Simulation summary

When Cu diffusion along the coincidence interface of Ir(111) with Ti-terminated TiN(111) (matched at 16:13 surface cells, rotated by 13.9°, TiN strained by 0.8% and 0.8%) is calculated with RPBE (remark: the same calculation in r2SCAN missed its lab check; an idealized interface; metastable, as the host can rebuild around the defect), the migration barrier of the pair of substitutional Cu and a vacancy on Ir sites (along [-101]) is 2.35 eV and the migration barrier of the pair of substitutional Cu and a vacancy on Ir sites (along [1-21]) is 2.35 eV.